## Zn3Be8InTe12 (#1)
r2SCANh results
formation energy: -0.47 eV atom⁻¹

## Cr2(TeO3)3 (#165)
r2SCAN results
formation energy: -1.44 eV atom⁻¹

## ReAlSi (#107)
r2SCAN results
formation energy: -0.51 eV atom⁻¹

## Ge34Sb5 (P-1)
r2SCAN+rVV10 results
formation energy: 0.06 eV atom⁻¹

## In2V2O7 (#227)
r2SCAN results
formation energy: -2.20 eV atom⁻¹

## Ba3PaTa5O18 (P321)
r2SCAN results
formation energy: -3.33 eV atom⁻¹

## Pr2SeS2 (#62)
HSE06+D3 results
formation energy: -2.38 eV atom⁻¹

## Zr2NbGe2 (#71)
r2SCAN results
formation energy: -0.68 eV atom⁻¹

## EuCu11SiO4(PO4)3 (#8)
r2SCAN results
formation energy: -1.45 eV atom⁻¹

## LiZn2BO4 (#121)
r2SCAN results
formation energy: -2.07 eV atom⁻¹

## Zn2Al2S5 (#4)
r2SCAN results
formation energy: -1.14 eV atom⁻¹

## Ba2Mg4Mn2Rh3Pd4 (#8)
r2SCAN+rVV10 results
formation energy: -0.50 eV atom⁻¹

## Ba2GaHfO5F (#107)
r2SCAN results
formation energy: -3.23 eV atom⁻¹

## SrNiP2O7 (#14)
r2SCAN+U results
formation energy: -2.62 eV atom⁻¹

## Y9Hf10N20 (P-3m1)
r2SCAN results
formation energy: -1.92 eV atom⁻¹

## MgMn2GaSiTe6 (P31c)
r2SCAN results
formation energy: -0.46 eV atom⁻¹